cyclo[CH<sub>2</sub>CH<sub>2</sub>CHCHCH<sub>2</sub>CHCHCH]* → cyclo[CH<sub>2</sub>CHCHCHCH<sub>2</sub>CHCHCH]* + H* on Rh(111); RPBE//rev-vdW-DF2; barrier height from the adsorbed reactant to the transition state 0.55 eV
decomposition of CH<sub>3</sub>CH* to CH<sub>3</sub>* + CH* on the Si-terminated (10-11) facet of hexagonal-phase MoSi<sub>2</sub>; RPBE//rev-vdW-DF2; barrier height from the adsorbed reactant to the transition state 2.01 eV
reaction Mo(CH2CHCH2)Cp(CO)2* → Mo(CH2CHCH2)Cp(CO)* + CO* on Mo(110) precovered with 4.6 O per nm², 1.75 nm² cell; RPBE//rev-vdW-DF2; barrier height from the adsorbed reactant to the transition state 0.19 eV; saddle-point energy with respect to the gaseous reactant -1.39 eV; E<sub>TS</sub>(covered) − E<sub>TS</sub>(clean), both relative to the gas phase 0.54 eV
the reaction CH* → C* + H* on Mo/N-terminated β-Mo2N(001); RPBE//rev-vdW-DF2; barrier height from the adsorbed reactant to the transition state 0.61 eV
the reaction CH3CHCHC* → CH2CHCHC* + H* on Si-terminated Mo3Si(110); r2SCAN+rVV10//rev-vdW-DF2 (remark: the same calculation in rev-vdW-DF2 missed its lab check); barrier height from the adsorbed reactant to the transition state 1.25 eV
the reaction Ti(N(CH3)2)2Cl2* → Ti(N(CH3)2)2Cl* + Cl* on Si-terminated C54-TiSi2(111); rev-vdW-DF2 (remark: this method missed its lab check); barrier height from the adsorbed reactant to the transition state 0.85 eV; saddle-point energy with respect to the gaseous reactant -0.88 eV
Cl dissociation step SiCl<sub>3</sub>N(C(CH<sub>3</sub>)(NCH(CH<sub>3</sub>)<sub>2</sub>))(CH(CH<sub>3</sub>)<sub>2</sub>)(ad) → SiCl<sub>2</sub>N(C(CH<sub>3</sub>)(NCH(CH<sub>3</sub>)<sub>2</sub>))(CH(CH<sub>3</sub>)<sub>2</sub>)(ad) + Cl(ad) on the Ni/Si-terminated NiSi(111) slab; r2SCAN+rVV10//rev-vdW-DF2 (remark: the same calculation in rev-vdW-DF2 missed its lab check; a lower, chelated state may have been missed); barrier height from the adsorbed reactant to the transition state 0.56 eV
the reaction CCHCHCHC* → CCHCCHC* + H* on Co(0001); optB88-vdW//rev-vdW-DF2 (remark: the same calculation in rev-vdW-DF2 missed its lab check); barrier height from the adsorbed reactant to the transition state 1.20 eV
surface reaction Al(N(CH<sub>3</sub>)<sub>2</sub>)2(Me-amd)(ads) → Al(N(CH<sub>3</sub>)<sub>2</sub>)2(ads) + Me-amd(ads) on CoAl(110) with Al/Co termination, Me-amd: N,N'-dimethylacetamidinate; optB88-vdW//rev-vdW-DF2 (remark: the same calculation in rev-vdW-DF2 missed its lab check; the program warned about an electronic state); barrier height from the adsorbed reactant to the transition state 0.39 eV; saddle-point energy with respect to the gaseous reactant -1.87 eV
CF<sub>3</sub>CO* dissociation to CF<sub>2</sub>CO* + F* at the (0001) surface of ruthenium; r2SCAN+rVV10//rev-vdW-DF2 (remark: the same calculation in rev-vdW-DF2 missed its lab check); barrier height from the adsorbed reactant to the transition state 0.79 eV
the reaction AlI3* → AlI2* + I* on Al/Ni-terminated NiAl(110) precovered with 12.8 Al per nm², 0.94 nm² cell; RPBE//rev-vdW-DF2; barrier height from the adsorbed reactant to the transition state 0.21 eV; saddle-point energy with respect to the gaseous reactant -0.71 eV
SiF<sub>2</sub>I* → SiFI* + F* on the Si-terminated CoSi<sub>2</sub>(111) surface; r2SCAN+rVV10//rev-vdW-DF2 (remark: the same calculation in rev-vdW-DF2 missed its lab check); barrier height from the adsorbed reactant to the transition state 0.54 eV
reaction tmeda* → CH3N(CH3)CH2CHN(CH3)CH3* + H* on Ni(111), tmeda: tetramethylethylenediamine; optB88-vdW//rev-vdW-DF2 (remark: the same calculation in rev-vdW-DF2 missed its lab check); barrier height from the adsorbed reactant to the transition state 0.66 eV; saddle-point energy with respect to the gaseous reactant -1.08 eV
Ta(CO)<sub>3</sub>* dissociation to Ta(CO)<sub>2</sub>* + CO* on TaSi<sub>2</sub>(10-12)-Si; r2SCAN+rVV10//rev-vdW-DF2 (remark: the same calculation in rev-vdW-DF2 missed its lab check); barrier height from the adsorbed reactant to the transition state 0.42 eV
AlH<sub>2</sub>Cl_ads → AlH<sub>2</sub>_ads + Cl_ads on aluminum-terminated theta-phase CuAl<sub>2</sub>(001); r2SCAN+rVV10//rev-vdW-DF2 (remark: the same calculation in rev-vdW-DF2 missed its lab check); barrier height from the adsorbed reactant to the transition state 0.47 eV; saddle-point energy with respect to the gaseous reactant -1.60 eV
CH<sub>2</sub>CH(CH<sub>2</sub>)O* dissociation to CH<sub>2</sub>CHCH<sub>2</sub>* + O* at the (111) surface of iridium; r2SCAN+rVV10//rev-vdW-DF2 (remark: the same calculation in rev-vdW-DF2 missed its lab check); barrier height from the adsorbed reactant to the transition state 1.13 eV
SiCl<sub>3</sub>* → SiCl<sub>2</sub>* + Cl* on the Si-terminated NbSi<sub>2</sub>(10-12) surface; RPBE//rev-vdW-DF2; barrier height from the adsorbed reactant to the transition state 0.20 eV
oxygen transfer from CH<sub>2</sub>C(O)CHCC* to the Sc/Si-terminated ScSi(010) surface (c < a < b axis convention) to give CH<sub>2</sub>CCHCC* and O*; RPBE//rev-vdW-DF2; barrier height from the adsorbed reactant to the transition state 1.56 eV
Al–ligand bond cleavage on Al-terminated Al<sub>3</sub>Ti(110) (Al(N(CH<sub>3</sub>)<sub>2</sub>)I* → AlI* + N(CH<sub>3</sub>)<sub>2</sub>*); rev-vdW-DF2 (remark: this method missed its lab check); barrier height from the adsorbed reactant to the transition state 1.00 eV
the reaction cyclo[CH2CH2CH2CH2CH2CH2CHCH]* → cyclo[CH2CH2CH2CHCH2CH2CHCH]* + H* on Cu(111); RPBE//rev-vdW-DF2 (remark: the reactant is unbound in this method, so this means little); barrier height from the adsorbed reactant to the transition state 1.93 eV
cyclo[CH(SiI<sub>2</sub>)CHCHCHCH]* → cyclo[CH(SiI)CHCHCHCH]* + I* on Si-terminated IrSi(011) (b < a < c); rev-vdW-DF2 (remark: this method missed its lab check); barrier height from the adsorbed reactant to the transition state 0.12 eV
reaction Ti(CH3CH(CH3)O)3(NH3)* → Ti(CH3CH(CH3)O)3(NH2)* + H* on N/Ti-terminated TiN(100); rev-vdW-DF2 (remark: this method missed its lab check); barrier height from the adsorbed reactant to the transition state 0.59 eV
TaI<sub>3</sub>* → TaI<sub>2</sub>* + I* on the Al-terminated Al<sub>3</sub>Ta(110) surface; r2SCAN+rVV10//rev-vdW-DF2 (remark: the same calculation in rev-vdW-DF2 missed its lab check); barrier height from the adsorbed reactant to the transition state 0.36 eV
the reaction Al(CH3CH(CH2)CH3)F* → Al(CH3CH(CH2)CH3)* + F* on Al-terminated RuAl(100); optB88-vdW//rev-vdW-DF2 (remark: the same calculation in rev-vdW-DF2 missed its lab check); barrier height from the adsorbed reactant to the transition state 0.82 eV
Al(CH<sub>3</sub>CH(CH<sub>2</sub>)CH<sub>3</sub>)F* and F* formation from Al(CH<sub>3</sub>CH(CH<sub>2</sub>)CH<sub>3</sub>)F<sub>2</sub>* on the RhAl(110) surface terminated by aluminum and rhodium; optB88-vdW//rev-vdW-DF2 (remark: the same calculation in rev-vdW-DF2 missed its lab check); barrier height from the adsorbed reactant to the transition state 0.68 eV; saddle-point energy with respect to the gaseous reactant -1.46 eV
reaction Co(Me-amd)2* → Co(CH3NC(CH3)NCH2)(Me-amd)* + H* on Co/Si-terminated CoSi(100) precovered with 6.4 Cl per nm², 1.56 nm² cell, Me-amd: N,N'-dimethylacetamidinate; RPBE//rev-vdW-DF2 (remark: the reactant is unbound in this method, so this means little); barrier height from the adsorbed reactant to the transition state 0.93 eV